Simulation summary

[r2SCAN+rVV10] InSn2Te3 (Immm): wavelength of the dip in reflectivity = 460 nm, reflectance at the local minimum of the reflection spectrum = 61 %
[r2SCAN meta-GGA] Ni4GaAl3 (R3): wavelength of the dip in reflectivity = 630 nm, reflectance at the local minimum of the reflection spectrum = 43 %
[r2SCAN meta-GGA] AuPtCa2 (Amm2): wavelength of the dip in reflectivity = 420 nm, reflectance at the local minimum of the reflection spectrum = 45 %
[r2SCAN meta-GGA] GaPt3Y2Si4 (P-4m2): wavelength of the dip in reflectivity = 540 nm, reflectance at the local minimum of the reflection spectrum = 43 %
[r2SCAN meta-GGA] Zn2Mn (I4/mmm): wavelength of the dip in reflectivity = 400 nm, reflectance at the local minimum of the reflection spectrum = 46 %
[r2SCAN meta-GGA] NbScSb (I4/mmm): wavelength of the dip in reflectivity = 400 nm, reflectance at the local minimum of the reflection spectrum = 36 %
[r2SCAN meta-GGA] SrP2 (P21/m): wavelength of the dip in reflectivity = 560 nm, reflectance at the local minimum of the reflection spectrum = 25 %
[r2SCAN+rVV10] SnInCu2Se4 (I-42m): wavelength of the dip in reflectivity = 680 nm, reflectance at the local minimum of the reflection spectrum = 22 %
[r2SCAN meta-GGA] Al3Ni4Ge (R3): wavelength of the dip in reflectivity = 740 nm, reflectance at the local minimum of the reflection spectrum = 46 %
[r2SCAN meta-GGA] PtPd9Y2 (P4/mmm): wavelength of the dip in reflectivity = 570 nm, reflectance at the local minimum of the reflection spectrum = 43 %
[r2SCAN meta-GGA] Ag2CaSi2 (P4/nmm): wavelength of the dip in reflectivity = 490 nm, reflectance at the local minimum of the reflection spectrum = 35 %
[r2SCAN meta-GGA] AlPdNiZr (P-3m1): wavelength of the dip in reflectivity = 650 nm, reflectance at the local minimum of the reflection spectrum = 40 %
[r2SCAN meta-GGA] Ga5ZnAg4 (C2/m): wavelength of the dip in reflectivity = 460 nm, reflectance at the local minimum of the reflection spectrum = 68 %
[r2SCAN meta-GGA] Al2Cu2Ni (C2/c): wavelength of the dip in reflectivity = 620 nm, reflectance at the local minimum of the reflection spectrum = 44 %
[r2SCAN meta-GGA] AuIr3La2Si4 (P-4m2): wavelength of the dip in reflectivity = 450 nm, reflectance at the local minimum of the reflection spectrum = 35 %
[r2SCAN meta-GGA] La2GeS5 (Pbam): wavelength of the dip in reflectivity = 570 nm, reflectance at the local minimum of the reflection spectrum = 26 %
[r2SCAN meta-GGA] Ca2PdAl3 (P63/mmc): wavelength of the dip in reflectivity = 580 nm, reflectance at the local minimum of the reflection spectrum = 54 %
[r2SCAN meta-GGA] Li4MgCd3 (P-4m2): wavelength of the dip in reflectivity = 510 nm, reflectance at the local minimum of the reflection spectrum = 15 %
[r2SCAN meta-GGA] CuPt6Y (P4/mmm): wavelength of the dip in reflectivity = 620 nm, reflectance at the local minimum of the reflection spectrum = 57 %
[r2SCAN meta-GGA] LaTiAsO (P4/nmm): wavelength of the dip in reflectivity = 630 nm, reflectance at the local minimum of the reflection spectrum = 21 %
[r2SCAN meta-GGA] GaRh2BaP (I4mm): wavelength of the dip in reflectivity = 440 nm, reflectance at the local minimum of the reflection spectrum = 40 %
[r2SCAN meta-GGA] SnMg (Amm2): wavelength of the dip in reflectivity = 480 nm, reflectance at the local minimum of the reflection spectrum = 74 %
[r2SCAN meta-GGA] fluorite-type NpH2: wavelength of the dip in reflectivity = 720 nm, reflectance at the local minimum of the reflection spectrum = 32 %
[r2SCAN meta-GGA] IrRhMnTi (F-43m): wavelength of the dip in reflectivity = 610 nm, reflectance at the local minimum of the reflection spectrum = 50 %
[r2SCAN meta-GGA] RuVNb (P4/nmm): wavelength of the dip in reflectivity = 660 nm, reflectance at the local minimum of the reflection spectrum = 56 %
[r2SCAN meta-GGA] ZnRuCoTi (P4mm): wavelength of the dip in reflectivity = 600 nm, reflectance at the local minimum of the reflection spectrum = 51 %
[r2SCAN meta-GGA] Au3Ag5 (I-4m2): wavelength of the dip in reflectivity = 420 nm, reflectance at the local minimum of the reflection spectrum = 32 %
[r2SCAN meta-GGA] Ta2TiC3 (Immm): wavelength of the dip in reflectivity = 490 nm, reflectance at the local minimum of the reflection spectrum = 30 %
[r2SCAN meta-GGA] RhScY (P2_1/m): wavelength of the dip in reflectivity = 570 nm, reflectance at the local minimum of the reflection spectrum = 41 %
[r2SCAN meta-GGA] Zr3Co2B2N3 (I4/mmm): wavelength of the dip in reflectivity = 600 nm, reflectance at the local minimum of the reflection spectrum = 40 %
[r2SCAN meta-GGA] ZnScY (P6_3/mmc): wavelength of the dip in reflectivity = 570 nm, reflectance at the local minimum of the reflection spectrum = 35 %
[r2SCAN meta-GGA] AuPdZrSc (F-43m): wavelength of the dip in reflectivity = 460 nm, reflectance at the local minimum of the reflection spectrum = 27 %